Formula & Space group & System & Functional & Remark & Result & observed \\
\hline
ordered RbAuSe$_{0.5}$Te$_{0.25}$S$_{0.25}$ & Imm2 & at 2 gigapascals & MACE-MPA-0 (machine-learned potential) & - & mean atomic volume 31.7 Å3/atom & - \\
MgPt6Zn & Fm-3m & - & DFT-r2SCAN & - & theoretical density 17.48 g/cc; mean nearest-neighbour (NN) spacing 2.766 Å; unit-cell parameter a 7.823 Å; mean Zn-site bond distance (CN = 12) 2.766 Å & - \\
ordered Sn$_{1.25}$Si$_{0.75}$C & P3m1 & - & r2SCAN+rVV10 & doubtful: it includes the strain energy of another functional's geometry & formation enthalpy 0.50 eV atom⁻¹ & - \\
Br$_3$ClKOV & P1 & (001) biaxial strain, ε$_∥$ = +1.5%, ε$_⊥$ = 0 & DFT-PBEsol & - & frequency of the lowest Γ-point optical mode (negative values denote imaginary frequencies) 49.59 1/cm & - \\
AlGaS$_2$Se & Cm & - & mTASK & - & average electron effective mass 0.44 m0 & - \\
ordered Cd$_{0.25}$Hg$_{0.25}$Zn$_{0.5}$Te & P$\bar{4}$2m & - & PET-OMat-S+D3(BJ) (machine-learned potential) & - & mean atomic volume 31.4 Å3/atom & - \\
AgAl$_2$Cu & Cmme & - & r2SCAN+SOC & - & density of states within about 0.2 eV of the Fermi energy 0.267 states/eV per atom & - \\
MgAs2O6 & P-31m & - & DFT-PBEsol & - & static dielectric constant κ 10.6 & - \\
AsAuHLa & P3m1 & - & DFT-PBEsol & - & theoretical band-gap energy 0.20 eV & - \\
Pb$_5$Se$_3$SnTe$_3$ & P3m1 & - & DFT-PBEsol & - & B$_0$ 49 GPa & - \\
WMo3Te8 & Imm2 & +3% biaxial strain in the (010) plane & optB88-vdW & - & theoretical band-gap energy 0.41 eV & - \\
AuCu I & - & - & DFT-r2SCAN & - & theoretical density 14.88 g/cc; mean nearest-neighbour (NN) spacing 2.709 Å; smallest first-neighbour distance of copper 2.709 Å & AuCu (tetra-auricupride, P4/mmm): density 15.03 g/cm³ \\
Al$_4$Ru$_5$Ta & P4/mmm & - & PET-MAD-S 1.6 (machine-learned potential) & - & formation enthalpy -0.72 eV atom⁻¹ & - \\
Cd$_2$CuPt$_3$ & P$\bar{3}$m1 & - & HSEsol & - & mean atomic volume 15.5 Å3/atom & - \\
In3Al2AsSb4 & R3m & -1.5% biaxial strain in the (0001) plane & B1WC & - & theoretical minimum direct band gap 0.395 eV & - \\
CuNi$_2$Si & I4/mmm & - & DFT-PBEsol & - & density of states within about 0.2 eV of the Fermi energy 0.497 states/eV per atom; average v$_F$ 5.253 10⁵ m/s; modulus of rigidity (Hill average) 67.90 GPa; E$_{VRH}$ 184.6 GPa; elastic stiffness coefficient c$_{11}$ 274.2 GPa; elastic stiffness coefficient c$_{12}$ 176.2 GPa & - \\
CaMgC3 & Pmn21 & - & DFT (LDA) & doubtful: the cell isn't fully relaxed & theoretical band-gap energy 1.16 eV & - \\
CsI$_2$ & C2/m & - & DFT-HSE06 & - & theoretical band-gap energy 2.65 eV & - \\
CaTlCsBrI3 & No. 44 & - & DFT-PBEsol & without LO-TO splitting & highest phonon wavenumber at q = 0 (without LO–TO splitting) 235 1/cm & - \\
stannite silver zinc tin sulfide & - & -1% biaxial strain parallel to (110) & DFT-PBEsol & - & ΔE vs. the undeformed cell 1.418 meV/atom; average in-plane stress (tensile positive) -1.019 GPa & - \\
Ca$_4$O$_{12}$PbZr$_3$ & Im$\bar{3}$m & - & DFT-r2SCAN & - & average electron effective mass 0.37 m0 & - \\
AuBa$_2$N & R$\bar{3}$m & - & MACE-MPA-0 (machine-learned potential) & - & mean atomic volume 29.0 Å3/atom & - \\
Cl$_2$NNa$_5$ & R$\bar{3}$m & - & LC-ωPBE & - & theoretical minimum direct band gap 5.339 eV & - \\
Cs2KTlCl6 & Fm-3m & - & DFT (LDA) & - & theoretical minimum direct band gap 2.257 eV & - \\
Br$_6$CaPb$_2$ & R$\bar{3}$m & - & PBE0 & - & theoretical band-gap energy 4.20 eV & - \\
GeHfMn$_2$N$_4$ & Cm & - & DFT-PBEsol & not the ground state & mean atomic volume 14.5 Å3/atom & - \\
ordered BaLaIn$_{0.5}$Ga$_{1.5}$Al$_2$ & I4mm & at the lattice parameters of Ba$_2$Sr$_2$InGa$_3$Al$_4$ & DFT-PBEsol & - & mean nearest-neighbour (NN) spacing 2.915 Å; mean La-site bond distance (CN = 8) 3.239 Å & - \\
Cl$_6$Hg$_2$Mg & C2/m & - & r2SCAN+D3(BJ) & - & mean Hg-site bond distance (CN = 6) 2.678 Å & - \\
BaGa$_5$ & P6/mmm & - & DFT-r2SCAN & - & mean atomic volume 22.4 Å3/atom & - \\
cobalt carbodiimide (CoCN$_2$) & P6$_3$/mmc & -2% biaxial strain parallel to (0001) & PET-OMAD-S (machine-learned potential) & without LO-TO splitting & highest phonon wavenumber at q = 0 (without LO–TO splitting) 1901 1/cm & - \\
Pb$_3$SSe$_2$SnTe & Pmm2 & uniaxially strained by +1% along [100] & PET-OMat-S (machine-learned potential) & - & frequency of the lowest Γ-point optical mode (negative values denote imaginary frequencies) -33.75 1/cm & - \\
NiPd$_4$ & I4/mmm & uniaxially strained by +2% along [110] & DFT-r2SCAN & - & mean atomic volume 14.2 Å3/atom & - \\